{"compound": "single Ir adatom on Ir(111) with a 3:1 Ir:Mg mixed surface layer", "method": "transition-state theory on PBEsol with r2SCAN+rVV10's prefactor", "remark": "not checked against measurements; the added element's arrangement is assumed", "rate per path of hopping in the easiest direction (25 °C) [s⁻¹]": 9.2e-12, "rate per path of hopping in the easiest direction (100 °C) [s⁻¹]": 4.7e-07, "rate per path of hopping in the easiest direction (250 °C) [s⁻¹]": 0.11, "rate per path of hopping in the easiest direction (400 °C) [s⁻¹]": 100}
{"compound": "a single Cu adatom on Ni(111)", "method": "transition-state theory on r2SCAN+rVV10 with RPBE's prefactor", "remark": "this method missed its lab check on barriers", "rate per path of hopping in the easiest direction (25 °C) [s⁻¹]": 6.4e+10}
{"compound": "N_1 on Ti(0001)", "method": "transition-state theory on RPBE with PBEsol's prefactor", "remark": "the same calculation in r2SCAN+rVV10 missed its lab check on barriers", "rate per path of hopping in the easiest direction (25 °C) [s⁻¹]": 500, "rate per path of hopping in the easiest direction (100 °C) [s⁻¹]": 57000, "rate per path of hopping in the easiest direction (250 °C) [s⁻¹]": 1.3e+07, "rate per path of hopping in the easiest direction (400 °C) [s⁻¹]": 2.7e+08}
{"compound": "single Co adatom on one pseudomorphic layer of Ni grown on Cu(100)", "method": "transition-state theory on PBEsol", "remark": "not checked against measurements; the added element's arrangement is assumed", "rate per path of hopping in the easiest direction (25 °C) [s⁻¹]": 9.6e-07, "rate per path of hopping in the easiest direction (100 °C) [s⁻¹]": 0.0054, "rate per path of hopping in the easiest direction (250 °C) [s⁻¹]": 100, "rate per path of hopping in the easiest direction (400 °C) [s⁻¹]": 24000}
{"compound": "a single Si adatom on bare AlN(10-10)", "method": "transition-state theory on HSE06//r2SCAN+rVV10 with r2SCAN+rVV10's prefactor", "remark": "the same calculation in r2SCAN+rVV10 missed its lab check on barriers", "rate per path of hopping in the easiest direction (25 °C) [s⁻¹]": 1.5e+11}
{"compound": "a single Cu adatom on TiN(111), with a full layer of O in the places of the next N", "method": "transition-state theory on rev-vdW-DF2 with r2SCAN+rVV10's prefactor", "remark": "the same calculation in r2SCAN+rVV10 missed its lab check on barriers; an idealized termination; only a scale, as the barrier is under 3 kT", "rate per path of hopping in the easiest direction (250 °C) [s⁻¹]": 2.2e+11, "rate per path of hopping in the easiest direction (400 °C) [s⁻¹]": 3.7e+11}
{"compound": "single W adatom on W(110) with a 3:1 W:Pd mixed surface layer", "method": "transition-state theory on PBEsol with r2SCAN+rVV10's prefactor", "remark": "not checked against measurements; the added element's arrangement is assumed", "rate per path of hopping in the easiest direction (25 °C) [s⁻¹]": 6.6e-13, "rate per path of hopping in the easiest direction (100 °C) [s⁻¹]": 5.4e-08, "rate per path of hopping in the easiest direction (250 °C) [s⁻¹]": 0.022, "rate per path of hopping in the easiest direction (400 °C) [s⁻¹]": 28}
{"compound": "W_1 on clean RuAl(110)", "method": "transition-state theory on RPBE with rev-vdW-DF2's prefactor", "remark": "the same calculation in r2SCAN+rVV10 missed its lab check on barriers", "rate per path of hopping in the easiest direction (25 °C) [s⁻¹]": 6.1e-15, "rate per path of hopping in the easiest direction (100 °C) [s⁻¹]": 1.4e-09, "rate per path of hopping in the easiest direction (250 °C) [s⁻¹]": 0.0017, "rate per path of hopping in the easiest direction (400 °C) [s⁻¹]": 4.2}